N12 predicts that TiRhCu4 (space group F-43m) has a density of states within about 0.4 eV of the Fermi level of 0.652 states/eV per atom. DFT-r2SCAN predicts that a (100)-oriented surface of BaAu2GaAl (space group P4/nmm) (thickness t = 9.2 Å) has a density of states within about 0.2 eV of the Fermi level of 0.640 states/eV per atom. r²SCAN+rVV10 gives the (001) surface of RhTaO4 (space group P2/c) (10.2 Å film) an electron affinity of 5.5 eV. DFT (LDA) predicts that a (010)-oriented surface of ScZr4In (space group Cmmm) (thickness t = 21.2 Å) has a calculated band gap of 0.0 eV. MGGAC predicts that a (0001) film of Ti6Bi2N (about 14 Å thick (on the ordered crystal's own axes)) has a density of states within about 0.2 eV of the Fermi level of 1.039 states/eV per atom. DFT-r2SCAN predicts that a (11-20)-oriented surface of Cu7Al (space group R-3m) (thickness t = 5.2 Å) has a work function of 4.3 eV. DFT-PBEsol predicts that a neutral Ge_Si center (site 2 of 2) in SnGe3Si (space group Cm) (30-atom simulation cell) (remark: doubtful: it relaxed to a cell whose proportions differ from the given one's by over 8%) has a density of states within about 0.4 eV of the Fermi level of 0.077 states/eV per atom. DFT-HSE06 predicts that a neutral Te_S center in Ca3STe2 (space group P63/mmc) (pure-element reservoirs, 36-atom supercell) has a formation energy of 0.6 eV. PET-OMat-S (machine-learned potential) predicts that a (110)-oriented surface of IrNi5Zn4 (space group P4/mmm) (thickness t = 5.6 Å) has a surface energy of 1.8 J/m². DFT (LDA) gives a (110)-oriented surface of CuInSn (space group F-43m) (thickness t = 13.4 Å) (remark: doubtful: it includes the strain energy of another functional's geometry) a surface energy of 0.9 J/m². DFT-PBEsol gives a (100)-oriented surface of HfNi7As2 (space group I4/mmm) (thickness t = 3.7 Å) a work function of 4.5 eV. WC gives a (11-20)-oriented surface of MgHg3SeTe3 (space group R3m) (thickness t = 6.8 Å) an ionization energy of 5.2 eV. HSE12s predicts that a 2D form of VCdI4 (space group C2/m) (1L) has a calculated band gap of 2.8 eV. DFT-PBEsol gives a Br_Te center in Cu2CdGeSe2Te2 (space group Fmm2) (1 of 8 replaced) a density of states within about 0.4 eV of the Fermi level of 0.298 states/eV per atom. PET-OMat-S (machine-learned potential) predicts that CdZn4S3Se2 (space group I-4m2) has a lowest optical phonon at the zone centre (negative if imaginary) of 42.59 cm⁻¹. PET-OMat-S (machine-learned potential) predicts that Mg2La3Cd (space group Amm2) has a shear modulus (Hill average) of 13.54 GPa, a Young's modulus (Hill average) of 35.48 GPa, a highest zone-centre vibration of the computed cell of 201.9 cm⁻¹, a Poisson's ratio (Hill average) of 0.310, a longitudinal speed of sound in a polycrystal of 3.019 km/s and a transverse speed of sound in a polycrystal of 1.583 km/s. B1WC gives a neutral V_Se center (site 2 of 2) in Zn6S3Se2Te (space group P3m1) (36-atom simulation cell) a calculated widest gap near the Fermi level of 1.117 eV and a calculated gap between filled and empty levels of 1.117 eV. DFT-PBEsol gives Lu substituting for Y in Y2Pt3AlSi4 (space group P-4m2) (1 in 8) a density of states within about 0.4 eV of the Fermi level of 0.273 states/eV per atom. DFT (LDA) gives BaSrSnTiO6 (space group F-43m) a volume of 13 Å³ per atom. BLYP predicts that a (11-20)-oriented surface of Pt3Pd2Zn4 (space group P-3m1) (thickness t = 4.3 Å) has a calculated band gap of 0.0 eV. DFT-HSE06 predicts that a (11-20)-oriented surface of CsTmS2 (space group R-3m) (thickness t = 4.0 Å) has an ionization energy of 5.6 eV. DFT (LDA) gives a neutral V_As center (site 5 of 8) in In5Ga3As8 (space group Pm) (32-atom simulation cell) (remark: doubtful) a net spin moment of the cell of 0.000 μB and a largest spin moment on one atom of 0.000 μB. DFT-HSE06 gives LaCuAlSi2 (space group I-4m2) a density of states within about 0.2 eV of the Fermi level of 0.339 states/eV per atom. DFT-HSE06 gives a (100)-oriented surface of FePdNi4 (space group C2/m) (thickness t = 7.5 Å) (remark: doubtful: it includes the strain energy of another functional's geometry) a surface energy of 1.8 J/m².